r²SCAN gives orthorhombic Cr6Ru [Cmmm] a theoretical density of 7.51 g cm⁻³, an energy relative to the most stable decomposition products of 51 meV atom⁻¹, a cohesive energy of the solid of 3.84 eV per atom and a density of states at the Fermi energy of 0.36 per eV per atom.
r²SCAN predicts that hexagonal V9Os3Ir2B22 [P-6m2] (no spin) has an enthalpy of formation of -0.61 eV per atom.
HSE06 predicts that hexagonal CuFeRh2O5 [P-6m2] (remark: the magnetic order is undecided) has a total magnetic moment per atom of 0.00 Bohr magnetons per atom.
r²SCAN predicts that the (112) surface of CsSi [I41/acd] has an ionization potential of 1.91 eV.
r²SCAN predicts that hexagonal Ti3CdC2 [P6_3/mmc] (plane: (0 0 1), along: 1 0 0) has a τ_ideal on (001) along [100] of 2.7 GPa and a critical shear strain γc at peak stress of 6 %.
HSE06 gives orthorhombic Cr6Se2S7 [Pca2_1] a theoretical minimum direct band gap of 1.05 eV.
HSE06 gives Zn2InAsN4 [Pmn21] a theoretical bandgap of 2.28 eV.
PBEsol+DMFT at 300 K with a fixed double counting predicts that orthorhombic ScTi3CoPd11 [Amm2] (double counting: fixed, bands: pbesol, kelvin: 300) has a proportion of states on the magnetic ions at the poorer edge of the DMFT band gap, defined as 0 if the gap is absent or set by a broad band of 0.00 %.
r2SCAN+rVV10 gives Sr2As [P21/c] a theoretical bandgap of 0.20 eV.
r²SCAN predicts that SrCoMoN3 [P21/c] has a theoretical density of 5.41 g cm⁻³, an energy relative to the most stable decomposition products of 106 meV atom⁻¹ and a cohesive energy of the solid of 4.98 eV per atom.
r2SCAN+rVV10 predicts that monoclinic BiIrO3 [Pc] has a cell volume per atom of 13.6 Å3/atom.
HSE06 predicts that orthorhombic IrSbP [P2_12_12] has a theoretical minimum direct band gap of 1.27 eV and a theoretical energy gap including spin-orbit interaction of 0.70 eV.